Simulation summary

When a defect pair of a magnesium substitutional and a germanium substitutional (Mg_{C}–Ge_{C}) in carbon (Fd-3m, #227) (charge +1, spin 1/2, about Cs symmetry, nucleus: C with 4 C at 1.49 to 1.54 Å, 2.42 Å from the atom with the most spin) is calculated with r²SCAN on HSE06 geometries, the spin density integrated over the atom's Voronoi cell is 0.015 electrons.

When a substitutional platinum impurity at the gallium site (Pt_{Ga}) in ZB gallium monoarsenide (charge -2, spin 1/2, about Cs symmetry, nucleus: Pt with 4 As at 2.41 to 2.42 Å, part of the defect and with the most spin) is calculated with r²SCAN on HSE06 geometries, the spin density integrated over the atom's Voronoi cell is 0.396 electrons.

We ran DFT-HSE06 on a defect pair of a substitutional titanium impurity at the hafnium site and a substitutional indium impurity at the hafnium site (Ti_{Hf}–In_{Hf}) in monoclinic hafnium(IV) oxide (charge 0, spin 1/2, about C1 symmetry, nucleus: Hf with 7 O at 2.03 to 2.24 Å, 3.94 Å from the atom with the most spin) (remark: a lower, rearranged state exists) and found that its spin density integrated over the atom's Voronoi cell is -0.001 electrons and its atomic d spin population ρd (PAW sphere) is -0.001 electrons.

When a defect pair of an interstitial hydrogen atom and a substitutional vanadium impurity at the silicon site in 4H-carborundum (4H polytype, charge -2, spin 1, on the quasi-cubic site of Si, about Cs symmetry, nucleus: Si with 4 C at 1.82 to 1.90 Å, 3.11 Å from the atom with the most spin, mean of 2 alike) is calculated with DFT-HSE06, the spin density integrated over the atom's Voronoi cell is 0.009 electrons, the s-orbital spin population in the atom's PAW sphere is 0.004 electrons and the l = 1 component of the spin population in the atom's PAW sphere is 0.005 electrons.

When a defect pair of an interstitial cobalt atom and an indium substitutional (Co_{i}–In_{Si}) in diamond cubic elemental silicon (charge 0, spin 1, about C3v symmetry, nucleus: Co with 9 Si at 2.46 to 2.80 Å and 1 In at 2.57 Å, part of the defect and with the most spin) is calculated with DFT-HSE06, the spin density integrated over the atom's Voronoi cell is 1.811 electrons, the s-orbital spin population in the atom's PAW sphere is 0.008 electrons, the l = 1 component of the spin population in the atom's PAW sphere is 0.008 electrons and the atomic d spin population ρd (PAW sphere) is 1.804 electrons.

When P on In's site in zinc-blende InP (F-43m) (charge +1, spin 1/2, about C3v symmetry, nucleus: P with 4 P at 2.28 to 2.61 Å, part of the defect, 2.61 Å from the atom with the most spin) is calculated with DD-PBE0 on HSE06 geometries (remark: its structure isn't quite that of the measured centre), the spin density integrated over the atom's Voronoi cell is 0.149 electrons.

When a defect pair of a nitrogen substitutional and an aluminum substitutional (N_{Ge}–Al_{Ge}) in germanium-I (at the measured lattice, charge -1, spin 1/2, about Cs symmetry, nucleus: Ge with 4 Ge at 2.45 Å, 4.05 Å from the atom with the most spin, mean of 2 alike) is calculated with r²SCAN on HSE06 geometries (remark: this charge is never the stable one), the spin density integrated over the atom's Voronoi cell is 0.035 electrons.

When interstitial Ru in alpha-Al2O3 (R-3c) (charge -1, spin 1/2, about C1 symmetry, nucleus: Ru with 4 O at 2.01 to 2.52 Å and 3 Al at 2.19 to 2.28 Å, part of the defect and with the most spin) is calculated with DD-PBE0 on HSE06 geometries (remark: this charge is never the stable one), the spin density integrated over the atom's Voronoi cell is 0.735 electrons.

When a defect pair of a substitutional zinc impurity at the gallium site and a substitutional cadmium impurity at the gallium site (Zn_{Ga}–Cd_{Ga}) in zincblende gallium monophosphide (charge -1, spin 1/2, about Cs symmetry, nucleus: P with 2 Ga at 2.31 Å, 1 Zn at 2.36 Å and 1 Cd at 2.55 Å, with the most spin) is calculated with PBEsol on HSE06 geometries, the spin density integrated over the atom's Voronoi cell is 0.196 electrons.

When a substitutional iridium impurity at the silicon site (Ir_{Si}) in beta-trisilicon tetranitride (P63/m, #176) (charge -2, spin 1/2, about C1 symmetry, nucleus: Si with 4 N at 1.66 to 1.78 Å, 2.78 Å from the atom with the most spin) is calculated with DD-PBE0 on HSE06 geometries (remark: the ground state is unsure), the spin density integrated over the atom's Voronoi cell is 0.032 electrons.

When a defect pair of an interstitial hydrogen atom and a substitutional yttrium impurity at the zirconium site (H_{i}–Y_{Zr}) in zircon-type ZrSiO4 (charge -1, spin 1/2, about C1 symmetry, nucleus: O with 1 Si at 1.61 Å and 2 Zr at 2.18 to 2.20 Å, 2.2 Å from the atom with the most spin) is calculated with r²SCAN on HSE06 geometries (remark: this charge is never the stable one), the spin density integrated over the atom's Voronoi cell is 0.040 electrons.

When a substitutional scandium impurity at the hafnium site (Sc_{Hf}) in ordered Hf0.5Zr0.5O2 (Pc, #7) (polar orthorhombic phase, Hf and Zr in alternate (001) planes, charge +1, spin 1, about C1 symmetry, nucleus: Sc with 7 O at 2.08 to 2.25 Å, part of the defect, 2.15 Å from the atom with the most spin) is calculated with DFT-HSE06 (remark: a lower, rearranged state exists), the spin density integrated over the atom's Voronoi cell is -0.019 electrons, the s-orbital spin population in the atom's PAW sphere is -0.003 electrons, the l = 1 component of the spin population in the atom's PAW sphere is -0.004 electrons and the atomic d spin population ρd (PAW sphere) is -0.019 electrons.